## orthorhombic yttrium molybdenum nitride YMoN3 (space group No. 26)
r2SCAN + SOC results
energy separation of the spin-split valence bands: 0.00 meV
magnitude of the conduction-band spin splitting: 51 meV
linear spin-splitting coefficient of the conduction band: 0.35 eV Å

## orthorhombic nickel zinc silicide Ni6Zn5Si (space group No. 71)
DFT (r2SCAN) results
ε2^inter(3 eV): 7.6
ε2^inter(5 eV): 8.2

## orthorhombic zirconium monoboride (space group No. 62)
DFT (r2SCAN) results
nearest-neighbour B–B distance: 1.89 Å
minimum zirconium–boron bond distance d_min: 2.53 Å

## trigonal KTl3(SeO3)2 (space group No. 164)
r2SCAN shifted to the HSE06 gap results
static refractive index n(0): 1.98
high-frequency dielectric constant: 3.92
refractive index n (λ = 589 nm): 2.04
double refraction at long wavelengths: 0.012
589 nm birefringence: 0.002
V-number: 22

## orthorhombic Nb12PtAu3 intermetallic (space group No. 47)
DFT (r2SCAN) results
nearest-neighbour Nb–Nb distance: 2.53 Å
minimum niobium–platinum bond distance d_min: 2.89 Å
minimum niobium–gold bond distance d_min: 2.91 Å

## orthorhombic CaLaIrZn intermetallic (space group No. 38)
DFT (r2SCAN) results
elastic shear modulus: 25.8 GPa
E: 67.7 GPa
Poisson's ratio ν: 0.31
mass density: 7.37 g/cm^3
B: 59.2 GPa
AU: 0.12

## BSeF (space group R3m)
r2SCAN+rVV10 results
B0: 36 GPa

## hexagonal Mg2RhAl3 intermetallic (space group No. 194)
DFT (r2SCAN) results
average volume per atom: 16.7 Å^3/atom

## rhombohedral LiPaCSe (space group No. 166)
DFT (r2SCAN) results
⟨q_Bader⟩(Li): 0.87 e
⟨q_Bader⟩(Pa): 2.21 e
⟨q_Bader⟩(C): -1.65 e
⟨q_Bader⟩(Se): -1.43 e

## Bi3AsTe6 (space group R3m)
r2SCAN+rVV10 results
B0: 30 GPa

## rhombohedral ordered FrI0.5Br0.5 (space group No. 166)
r2SCAN+rVV10 results
mh* (ab plane): 5.1 mₑ
hole effective mass along the c axis: 13 mₑ

## triclinic C12H12F3NO3S (space group No. 1)
r2SCAN+rVV10 results
B0: 13 GPa

## hexagonal lanthanum monotelluride (space group No. 194)
r2SCAN+rVV10 results
plasma frequency ωp: 3.19 eV
Fermi velocity vF (rms): 4.63 ×10⁵ m/s
resistivity–mean free path product (ρλ): 23.9 ×10⁻¹⁶ Ω m²
minimum unscreened plasma frequency: 2.60 eV
maximum plasma frequency: 4.13 eV
best-axis ρλ: 14.2 ×10⁻¹⁶ Ω m²

## hexagonal scandium nickel gallium germanide Sc3NiGa3Ge2 (space group No. 189)
DFT (r2SCAN) results
B0: 101 GPa

## monoclinic cesium thallium chromium oxide CsTlCrO4 (space group No. 11)
DFT (r2SCAN) results
electron DOS mass mde: 7.9 mₑ
effective density of states for electrons at T = 300 K: 5.6e+20 cm^-3
energy of the next conduction band above the lowest one: 0.00 eV
effective hole mass: 1.3 mₑ
effective hole mass for density of states calculations: 1.9 mₑ
hole effective density of states (Nv) at 300 K: 6.6e+19 cm^-3

## La4Ir2Te (space group R-3m)
r2SCAN+rVV10 results
occupation n_5d per La atom: 2.0
normalized first moment of the occupied La 5d projected density of states about EF: -2.42 eV
occupation n_4f per La atom: 0.2
normalized first moment of the occupied La 4f projected density of states about EF: -2.22 eV
occupation n_5d per Ir atom: 8.0
normalized first moment of the occupied Ir 5d projected density of states about EF: -2.58 eV

## monoclinic thallium tin tantalum sulfide Tl3Sn2TaS6 (space group No. 12)
r2SCAN+rVV10 results
theoretical smallest same-k valence-to-conduction gap with SOC: 0.56 eV

## Ti6C3ON2 (space group C2/m)
DFT (r2SCAN) results
plasma frequency ωp: 4.61 eV
Fermi velocity vF (rms): 5.01 ×10⁵ m/s
resistivity–mean free path product (ρλ): 12.4 ×10⁻¹⁶ Ω m²
minimum unscreened plasma frequency: 4.01 eV
maximum plasma frequency: 5.37 eV
best-axis ρλ: 9.60 ×10⁻¹⁶ Ω m²

## Sr2AgAu2 (space group P4/mbm)
DFT (r2SCAN) results
average volume per atom: 27.1 Å^3/atom

## Ba3MnGe2O8 (space group P-3m1)
r2SCAN+U results
⟨q_Bader⟩(Ba): 1.60 e
⟨q_Bader⟩(Mn): 1.58 e
⟨q_Bader⟩(Ge): 2.37 e
⟨q_Bader⟩(O): -1.39 e

## Ag3Sb2F18 (space group P21/c), 121Sb Mössbauer spectrum
r2SCAN+rVV10 results
Sb Mössbauer shift δ (w.r.t. InSb): 9.80 mm/s
e²qQ for Sb: -4.39 mm/s
zz component of the Sb electric-field-gradient tensor in its principal axis system: 10.0 ×10²¹ V/m²
asymmetry parameter of the electric field gradient at Sb: 0.33

## hexagonal Zr3PdPtAuZn3 (space group No. 174)
DFT (r2SCAN) results
ε2^inter(0.5 eV): 81
ε2^inter(0.75 eV): 45
ε2^inter(1 eV): 25
ε2^inter(1.25 eV): 24
ε2^inter(1.5 eV): 26
ε2^inter(2 eV): 28

## orthorhombic sodium cerium zirconium sulfide NaCeZrS4 (space group No. 74)
r2SCAN+rVV10 results
saturation magnetic polarisation Js: 0.063 T
Fermi-level spin polarization: 79 %

## AuSn6Se3S2 (space group C2/m)
r2SCAN+rVV10 results
DOS(EF) (with SOC): 0.29 per eV per atom

## triclinic C10H12O3 (space group No. 2)
r2SCAN+rVV10 results
electron DOS mass mde: 5.4 mₑ
effective density of states for electrons at T = 300 K: 3.1e+20 cm^-3
energy of the next conduction band above the lowest one: 0.07 eV
effective hole mass: 6.9 mₑ
effective hole mass for density of states calculations: 7.3 mₑ
hole effective density of states (Nv) at 300 K: 4.9e+20 cm^-3

## ZnMnTeO6 (space group P-31c)
r2SCAN+U results
magnitude of the Mn quadrupole coupling constant: 4.94 MHz
highest NQR transition frequency for Mn: 1.48 MHz
zz component of the Te electric-field-gradient tensor in its principal axis system: 4.58 ×10²¹ V/m²
asymmetry parameter of the electric field gradient at Te: 0.02
zz component of the O electric-field-gradient tensor in its principal axis system: -11.6 ×10²¹ V/m²
asymmetry parameter of the electric field gradient at O: 0.52

## monoclinic La3Mg2Sn4 intermetallic (space group No. 12)
DFT (r2SCAN) results
ħω_p (intraband, unscreened): 2.25 eV
minimum unscreened plasma energy over polarizations: 1.64 eV
lowest plasmon energy ħω_pl: 12.55 eV
αs (opaque sample): 49 %
daylight transmittance of a 10 nm film: 23 %
hyperbolic bandwidth: 0.00 eV

## monoclinic CeMoO4Cl (space group No. 7)
r2SCAN+U results
saturation magnetic polarisation Js: 0.11 T

## orthorhombic tantalum vanadium silicide Ta5V5Si6 (space group No. 38)
DFT (r2SCAN) results
occupation n_5d per Ta atom: 4.2
normalized first moment of the occupied Ta 5d projected density of states about EF: -2.68 eV
occupation n_3d per V atom: 4.0
normalized first moment of the occupied V 3d projected density of states about EF: -2.02 eV
occupation n_3p per Si atom: 3.0
normalized first moment of the occupied Si 3p projected density of states about EF: -4.00 eV

## orthorhombic rubidium gallium iodide RbGa3I4 (space group No. 65)
r2SCAN+rVV10 results
occupation n_4p per Rb atom: 6.0
centroid of the occupied Rb 4p PDOS (E_VBM = 0): -10.65 eV
occupation n_4s per Ga atom: 2.0
centroid of the occupied Ga 4s PDOS (E_VBM = 0): -3.73 eV
occupation n_4p per Ga atom: 1.0
occupation n_5p per I atom: 5.3

## CsLiUCl6 (space group P312)
hybrid DFT (HSE06) results
largest unsigned sphere-projected magnetic moment among uranium sites: 1.87 μ_B

## Sr2Pd2Si (space group C2/c)
DFT (r2SCAN) results
plasma frequency ωp: 2.67 eV
Fermi velocity vF (rms): 3.41 ×10⁵ m/s
resistivity–mean free path product (ρλ): 25.9 ×10⁻¹⁶ Ω m²
minimum unscreened plasma frequency: 1.71 eV
maximum plasma frequency: 3.91 eV
best-axis ρλ: 13.4 ×10⁻¹⁶ Ω m²